First-principles data

Crystal, System, Functional, Remark, Quadrupole coupling C_Q of ¹⁷O [MHz]
non-crystalline InGaZnO₄ formed by cooling at 270 kelvin per picosecond, "O atom (bonded to 2 Ga and 1 Zn at 1.80 to 1.97 Å), sample 3, generated by quenching, no defect introduced", r2SCAN with semicore states, such values missed their lab check; a learned potential made the glass, 5.13
amorphous In-Ga-Zn oxide (In:Ga:Zn = 4:2:3), "O atom (bonded to 2 In and 2 Zn at 1.92 to 2.20 Å), defect-free, quenched sample 1", r2SCAN with semicore states, such values missed their lab check; a learned potential made the glass, 2.89